First-principles data

crystal  symmetry  method  result
olivine-type Mg2SiS4  Pnma  r²SCANh  calculated least direct gap 4.09 eV; density 2.44 g/cm³; energy above competing phases -44 meV/atom
CaAgSn  Pnma  r²SCAN  magnetic moment 0.00 μB/atom